PBEsol ΔSCF on r²SCAN+rVV10 geometries predicts that a surface Co atom (bonded to 9 Co, and to S of the adsorbate; 0.1 Å above the adsorbate-free surface's top heavy atom; one of 2 alike) beside intact adsorbed PhSH on bare Co(0001) (coverage 1.19 per nm²) (remark: its lab check passed, but had no case like this; its calibration, in a metal, may not carry over; at best metastable, as a reacted form is lower; about the mean of a spin-split line) has a Co 2p3/2 BE (vs. EF, one-point calibration to experiment) of 778.22 eV.